When BaYbAsBr (space group R3m) is calculated with r²SCAN+rVV10, the EF-referenced center of mass of the occupied As 4s partial DOS is -10.17 eV, the n(As 4p) per atom summed over filled states is 4.4, the EF-referenced center of mass of the occupied As 4p partial DOS is -2.16 eV, the n(Br 4p) per atom summed over filled states is 5.5 and the EF-referenced center of mass of the occupied Br 4p partial DOS is -5.90 eV.